Calculated properties

| formula | space group | case | method | remark | result |
|---|---|---|---|---|---|
| TaW | Cmm2, orthorhombic | - | GGA-PBEsol | - | unit-cell parameter a 3.196 Å; lattice constant b 4.579 Å; length of lattice vector c 13.55 Å; mass density 18.32 g/cm³; avg. NN distance r<sub>NN</sub> 2.737 Å; minimum interatomic distance 2.690 Å |
| TiMoSe<sub>4</sub> | P-6m2, hexagonal | neutral V<sub>Ti</sub> center, periodic cell with 24 atoms | PBE+D3(BJ) | doubtful | average DOS within approximately ±0.4 eV of the Fermi level 0.277 states/eV per atom |
| LaY<sub>3</sub>Se<sub>4</sub> | Pm-3m, cubic | - | LDA | - | unit-cell parameter a 5.744 Å; mass density 6.323 g/cm³; avg. NN distance r<sub>NN</sub> 2.872 Å; avg. distance from Y to its 6 NNs 2.872 Å |
| PtHgPb4 | I422 | (100) surface, 11.3 Å film | PET-OMat-S (machine-learned potential) | - | surface energy σ 0.29 J/m² |
| InAlN2 | P3m1 | - | GGA-PBE | - | electron band mass 0.14 m_e |
| MnZnBr<sub>4</sub> | P2/m, monoclinic | - | LDA | - | net magnetic moment μ 0.83 μ_B/atom |
| ordered Mg<sub>0.5</sub>Zn<sub>0.5</sub>Te(110) slab | Pmc2<sub>1</sub>, orthorhombic | d<sub>slab</sub> = 3.9 Å | LDA | - | VBM depth below vacuum 5.85 eV |
| PdAu | P4/nmm, tetragonal | Cd<sub>Pd</sub> center, site fraction 1/16 | PET-MAD-S 1.6 (machine-learned potential) | - | substitutional energy -1.18 eV |
| BaPbTi<sub>2</sub>O<sub>6</sub> | I4mm, tetragonal | F<sub>O</sub> center (next to 1 Ti), site fraction 1/18 | r²SCAN | doubtful | net magnetic moment of the simulation cell (spin only) 0.112 μB; max. atomic spin moment m<sub>s</sub> 0.052 μB |
| CoPt2Ni | Pmmm | - | EAM (force field) | - | lowest zone-centre optic mode frequency (negative when imaginary) 72.97 cm^-1 |
| BiSbSeTe<sub>2</sub> | - | neutral V<sub>Sb</sub> center in a sheet, periodic cell with 20 atoms | HSE | doubtful | net magnetic moment of the simulation cell (spin only) 0.500 μB |
| alpha-magnesium chloride | R-3m, rhombohedral | 2D slab, 3-layer | PBE+D3(BJ) | - | E<sub>vac</sub> − E<sub>CBM</sub> 2.30 eV |
| monoclinic AlInGa2Zn2O8 | C2/m, no. 12 | - | r²SCAN+D4 | - | compression modulus 188 GPa |
| La | - | (10-10) film, about 10 Å thick, with Y for the outermost La | r²SCAN+rVV10 | - | average DOS within approximately ±0.2 eV of the Fermi level 1.773 states/eV per atom |
| strontium sulfite(010) slab | P2<sub>1</sub>/m, monoclinic | d<sub>slab</sub> = 13.1 Å | GGA-PBEsol | - | surface energy σ 0.58 J/m² |
| ordered GaAs<sub>0.5</sub>Sb<sub>0.5</sub>(11-20) slab | P3m1, trigonal | d<sub>slab</sub> = 10.6 Å | LAK | - | VBM depth below vacuum 4.96 eV |